We ran HSE06 on a neutral native Tl interstitial (Tl$_\text{i}$) in TlGe$_3$SbTe$_5$ (Cm, no. 8) (30-atom host supercell, chemical potentials taken from the elemental phases) (remark: doubtful: it includes the strain energy of another functional's geometry) and found that its formation energy is 1.1 eV.
When CuInSnTe4 (I-4) is calculated with PET-MAD-S 1.6+D3(BJ) (machine-learned potential), the formation enthalpy is -0.3 eV per atom.